Calculated properties

According to GGA-PBEsol, substitutional S on Cu sites at the θ-CuAl2 (112)[1-10] symmetric tilt boundary (solute concentration per unit boundary area: 1.21 nm⁻²) (remark: not checked against measurements; may include another fault beside the boundary; a lower structure may exist) has a lowest segregation energy relative to the same kind of site in bulk CuAl2 (negative if bound) of -1.15 eV.